DFT results

compound, system, functional, remark, longitudinal surface stress along the 5.92 Å edge of the surface cell (negative if compressive) [N/m], surface stress in the in-plane direction orthogonal to the 5.92 Å edge of the surface cell (positive values tensile) [N/m], shear surface stress abs(f_12) (axis 1 along the 5.92 Å lattice vector) [N/m]
freestanding MgO thin film with (110) surfaces and 10 cation layers derived from the Fm-3m rocksalt structure, "2×2 cell, with 2 × (O replaced by 2 F) on each face per 50 Å² cell", r2SCAN+rVV10, not checked against measurements, -2.53, 1.11, 0.34